First-principles data

CH2CN(ads) → CH2(ads) + CN(ads) on δ-Ni2Si(100) with Ni termination, axes b < a < c
functional: harmonic transition-state theory on r2SCAN+rVV10//rev-vdW-DF2
remark: the same calculation in rev-vdW-DF2 missed its lab check on barriers
log10 of the forward rate coefficient in s⁻¹ at 200 °C: 2.3
log10 of the forward rate coefficient in s⁻¹ at 300 °C: 4.0
log10 of the forward rate coefficient in s⁻¹ at 400 °C: 5.3
log10 of the reverse reaction rate per site in s⁻¹ at unit coverages and 300 °C: 6.1

the reaction MoOCl* → MoCl* + O* on Si-terminated tetragonal MoSi2(112)
functional: harmonic transition-state theory on rev-vdW-DF2
remark: this method missed its lab check on barriers
log10 of the forward rate coefficient in s⁻¹ at 200 °C: 2.2
log10 of the forward rate coefficient in s⁻¹ at 300 °C: 4.1
log10 of the forward rate coefficient in s⁻¹ at 400 °C: 5.4
log10 of the reverse reaction rate per site in s⁻¹ at unit coverages and 300 °C: 3.5

reaction Ni(CH3C(CH2)CH3)Cl* → NiCl* + CH3C(CH2)CH3* on Al/Ni-terminated NiAl(110)
functional: harmonic transition-state theory on rev-vdW-DF2
remark: this method missed its lab check on barriers; only an estimate, as no saddle converged
log10 of the forward rate coefficient in s⁻¹ at 200 °C: -0.6
log10 of the forward rate coefficient in s⁻¹ at 300 °C: 1.9
log10 of the forward rate coefficient in s⁻¹ at 400 °C: 3.6
log10 of the reverse reaction rate per site in s⁻¹ at unit coverages and 300 °C: 6.9

the reaction AlH2Cl* → AlHCl* + H* on Al/Co-terminated CoAl(110)
functional: harmonic transition-state theory on optB88-vdW//rev-vdW-DF2
remark: the same calculation in rev-vdW-DF2 missed its lab check on barriers
log10 of the forward rate coefficient in s⁻¹ at 200 °C: 13.0
log10 of the forward rate coefficient in s⁻¹ at 300 °C: 13.1
log10 of the forward rate coefficient in s⁻¹ at 400 °C: 13.1
log10 of the reverse reaction rate per site in s⁻¹ at unit coverages and 300 °C: 11.6
log10 of the reactive uptake coefficient per gas-surface collision at T = 300 °C: 0.0

the reaction Zn(C2H5)2* → Zn(C2H5)* + C2H5* on Ir(111)
functional: harmonic transition-state theory on r2SCAN+rVV10//rev-vdW-DF2
remark: the same calculation in rev-vdW-DF2 missed its lab check on barriers; it probably has a faster way to split; further bonds break past the saddle
log10 of the forward rate coefficient in s⁻¹ at 200 °C: 11.4
log10 of the forward rate coefficient in s⁻¹ at 300 °C: 11.6
log10 of the forward rate coefficient in s⁻¹ at 400 °C: 11.7
log10 of the reverse reaction rate per site in s⁻¹ at unit coverages and 300 °C: 5.7
log10 of the reactive uptake coefficient per gas-surface collision at T = 300 °C: 0.0

the reaction Ti(NH3)Cl2* → Ti(NH2)Cl2* + H* on N/Ti-terminated TiN(100)
functional: harmonic transition-state theory on rev-vdW-DF2
remark: this method missed its lab check on barriers
log10 of the forward rate coefficient in s⁻¹ at 200 °C: 6.5
log10 of the forward rate coefficient in s⁻¹ at 300 °C: 7.4
log10 of the forward rate coefficient in s⁻¹ at 400 °C: 8.1
log10 of the reverse reaction rate per site in s⁻¹ at unit coverages and 300 °C: 3.6

dissociation of adsorbed SiBr into adsorbed Br and adsorbed Si on the Si-terminated NbSi2(10-12) surface
functional: harmonic transition-state theory on rev-vdW-DF2
remark: this method missed its lab check on barriers; no saddle, as the path falls straight to the products
log10 of the forward rate coefficient in s⁻¹ at 200 °C: 7.1
log10 of the forward rate coefficient in s⁻¹ at 300 °C: 8.0
log10 of the forward rate coefficient in s⁻¹ at 400 °C: 8.7
log10 of the reverse reaction rate per site in s⁻¹ at unit coverages and 300 °C: 6.8

AlH2(N(CH3)2)* → AlH(N(CH3)2)* + H* on Al/Rh-terminated RhAl(110)
functional: harmonic transition-state theory on rev-vdW-DF2
remark: this method missed its lab check on barriers
log10 of the forward rate coefficient in s⁻¹ at 200 °C: 12.9
log10 of the forward rate coefficient in s⁻¹ at 300 °C: 13.0
log10 of the forward rate coefficient in s⁻¹ at 400 °C: 13.0
log10 of the reverse reaction rate per site in s⁻¹ at unit coverages and 300 °C: 12.0
log10 of the reactive uptake coefficient per gas-surface collision at T = 300 °C: 0.0